Computed values

| crystal | symmetry | method | enthalpy of formation [eV/atom] |
|---|---|---|---|
| copper zinc sulfide Cu2Zn3S4 | Cmm2, orthorhombic | r2SCAN+rVV10 | -0.6 |